Computed values

r2SCAN+rVV10 predicts that TlFeSe2 [Fdd2] has a hole mass in the heaviest direction of 1.55 mₑ, a holes' distance to the next band at their edge of 0.42 eV, an electrons' least distance to the next band, among the states near their edge of 0.15 eV and a holes' least distance to the next band, among the states near their edge of 0.20 eV.
r²SCAN gives ZnGa2SiN4 [I-42m, No. 121] a hole mass in the heaviest direction of 1.83 mₑ, a holes' distance to the next band at their edge of 0.99 eV, an electrons' least distance to the next band, among the states near their edge of 0.85 eV, a holes' least distance to the next band, among the states near their edge of 0.09 eV, a distance from the electrons' edge to the other spin's of 0.00 eV and a distance from the holes' edge to the other spin's of 0.00 eV.
r²SCAN gives AgP8I [P21/m] (remark: or more) a hole mass in the heaviest direction of 50 mₑ.
r2SCAN+rVV10 gives Ge11Si3 [R3, No. 146] a hole mass in the heaviest direction of 0.25 mₑ, a holes' distance to the next band at their edge of 0.00 eV, an electrons' least distance to the next band, among the states near their edge of 0.33 eV, a holes' least distance to the next band, among the states near their edge of 0.00 eV and a complexity factor of the electrons of 11.7.
r²SCAN predicts that aluminum monoxycarbide [Pmc2_1, No. 26] (remark: or more) has a hole mass in the heaviest direction of 50 mₑ.
r2SCAN+rVV10 gives CoScTe [F-43m, No. 216] a hole mass in the heaviest direction of 0.56 mₑ, a holes' distance to the next band at their edge of 0.00 eV, an electrons' least distance to the next band, among the states near their edge of 1.03 eV, a holes' least distance to the next band, among the states near their edge of 0.00 eV and a complexity factor of the electrons of 11.5.
r2SCAN+rVV10 predicts that Zn3InGaS5 [R3m, No. 160] has a hole mass in the heaviest direction of 2.90 mₑ, a holes' distance to the next band at their edge of 0.68 eV, an electrons' least distance to the next band, among the states near their edge of 0.65 eV, a holes' least distance to the next band, among the states near their edge of 0.42 eV, a mean mass of the heavier carrier of 0.92 mₑ and a contrast between the electrons' and the holes' directions of 32.2.
r2SCAN+rVV10 predicts that MgGeI4 [P2/m, No. 10] has a hole mass in the heaviest direction of 3.01 mₑ, a holes' distance to the next band at their edge of 1.08 eV, an electrons' least distance to the next band, among the states near their edge of 0.38 eV, a holes' least distance to the next band, among the states near their edge of 0.69 eV, an electron mass in the lightest direction within the layers of 0.27 mₑ and a ratio of the heaviest to the lightest electron mass within the layers of 1.7.
r2SCAN+rVV10 predicts that SiTeSe [I212121] has a hole mass in the heaviest direction of 1.82 mₑ, a holes' distance to the next band at their edge of 1.26 eV, an electrons' least distance to the next band, among the states near their edge of 0.48 eV and a holes' least distance to the next band, among the states near their edge of 0.84 eV.
r²SCAN predicts that galenobismutite (PbBi2S4) has a hole mass in the heaviest direction of 0.96 mₑ, a holes' distance to the next band at their edge of 0.11 eV, an electrons' least distance to the next band, among the states near their edge of 0.00 eV, a holes' least distance to the next band, among the states near their edge of 0.00 eV, a distance from the electrons' edge to the other spin's of 0.00 eV and a distance from the holes' edge to the other spin's of 0.00 eV.
r²SCAN gives Cd2SiO4 [Fddd] a hole mass in the heaviest direction of 4.17 mₑ, a holes' distance to the next band at their edge of 0.12 eV, an electrons' least distance to the next band, among the states near their edge of 3.57 eV and a holes' least distance to the next band, among the states near their edge of 0.00 eV.
r²SCAN gives CaZn2P2 [P-3m1, No. 164] a hole mass in the heaviest direction of 0.66 mₑ, a holes' distance to the next band at their edge of 0.00 eV, an electrons' least distance to the next band, among the states near their edge of 1.55 eV, a holes' least distance to the next band, among the states near their edge of 0.00 eV and a mean mass of the heavier carrier of 0.38 mₑ.